Simulation summary

r²SCAN predicts that titanium replacing silicon in tantalum disilicide (space group P3_112) (1 in 18) has a mean density of states in a window of roughly ±0.4 eV centred on EF of 0.313 states/eV per atom.

HSE gives zirconium replacing palladium in L12 PdCu3 (1 in 8) a mean density of states in a window of roughly ±0.4 eV centred on EF of 0.267 states/eV per atom.